First-principles data

MACE-MPA-0 (machine-learned potential) run on CoCuAl2 (P4/mmm), (110)-oriented surface, 10.2 Å film finished: E_surf = 1.5 J/m^2
vdW-DF-C09 run on HfZr4N5 (I4/m), (001)-oriented surface, 4.5 Å film (remark: doubtful: it includes the strain energy of another functional's geometry) finished: E_surf = 2.0 J/m^2
DFT (PBEsol) run on MoSi2-type FeAl2 (I4/mmm), (100) surface, 5.9 Å film (remark: doubtful) finished: E_surf = 2.7 J/m^2
PET-OMat-S+D3(BJ) (machine-learned potential) run on InGaN2 (P3m1), (11-20)-oriented surface, 5.0 Å film finished: E_surf = 1.6 J/m^2
revPBE run on CoWP (Pnma), (001) surface, 13.4 Å film (remark: doubtful: it includes the strain energy of another functional's geometry) finished: E_surf = 2.4 J/m^2
MACE-MPA-0 (machine-learned potential) run on Al3Ni (Pm-3m), (111)-oriented surface, 13.3 Å film finished: E_surf = 0.7 J/m^2
PET-OMat-S (machine-learned potential) run on TiVO4 (Cmmm), (100)-oriented surface, 9.8 Å film finished: E_surf = 0.7 J/m^2
AM05 run on fcc iridium (Fm-3m), (001)-oriented surface, 5.8 Å film (remark: doubtful: it includes the strain energy of another functional's geometry) finished: E_surf = 3.2 J/m^2
EAM (force field) run on Ag3Al (Pmmn), (100)-oriented surface, 9.2 Å film finished: E_surf = 0.9 J/m^2
revPBE+D3(BJ) run on ilmenite-type LiAsO3 (R-3), (11-20) surface, 4.8 Å film (remark: doubtful: it includes the strain energy of another functional's geometry) finished: E_surf = 1.2 J/m^2
r2SCAN meta-GGA run on monoclinic NbTe2 (C2/m), (010) surface, 5.5 Å film (remark: doubtful: it includes the strain energy of another functional's geometry) finished: E_surf = 0.5 J/m^2
DFT (PBE) run on PdNiGeSi (Pmn21), (010)-oriented surface, 17.2 Å film finished: E_surf = 1.3 J/m^2
DFT (PBEsol) run on Ta3MoCo2 (Fmm2), (110)-oriented surface, 8.5 Å film finished: E_surf = 3.1 J/m^2
MACE-MPA-0+D3(BJ) (machine-learned potential) run on niobium phosphide (I41md), (110)-oriented surface, 7.0 Å film finished: E_surf = 2.7 J/m^2
MACE-MPA-0 (machine-learned potential) run on CaMnSi (P4/nmm), (100)-oriented surface, 5.9 Å film finished: E_surf = 1.1 J/m^2
DFT (PBE) run on TiVSi4 (F222), (110)-oriented surface, 8.1 Å film finished: E_surf = 2.3 J/m^2
DFT (PBEsol) run on indium monotelluride (I4/mcm), (101)-oriented surface, 8.1 Å film finished: E_surf = 0.4 J/m^2
DFT (PBEsol) run on PaBr4 (I41/amd), (101) surface, 5.9 Å film finished: E_surf = 0.0 J/m^2
PW91 run on FeB-type hafnium monosilicide, (100)-oriented surface, 10.4 Å film (remark: doubtful: it includes the strain energy of another functional's geometry) finished: E_surf = 2.4 J/m^2
r²SCAN+D4 run on D0a Cu3Al, (100)-oriented surface, 8.3 Å film (remark: doubtful: it includes the strain energy of another functional's geometry) finished: E_surf = 1.8 J/m^2
PBEsol+D3(BJ) run on cadmium selenide (P63/mmc), (11-20)-oriented surface, 10.2 Å film (remark: doubtful: it includes the strain energy of another functional's geometry) finished: E_surf = 0.9 J/m^2
PBEsol+D3(BJ) run on rubidium hexafluoroarsenate (R-3), (11-20)-oriented surface, 11.4 Å film (remark: doubtful: it includes the strain energy of another functional's geometry) finished: E_surf = 0.2 J/m^2
DFT-LDA run on ScGaN2 (Pmmn), (010)-oriented surface, 9.0 Å film (remark: doubtful: it includes the strain energy of another functional's geometry) finished: E_surf = 1.2 J/m^2
MACE-MPA-0 (machine-learned potential) run on ThCl4 (I41/amd), (110) surface, 11.9 Å film finished: E_surf = 0.2 J/m^2